BaSrAl4O8 (Imm2), neutral Li interstitial, 28-atom cell by HSE06 -> calculated widest gap near the Fermi level 5.490 eV, calculated gap between filled and empty levels 0.000 eV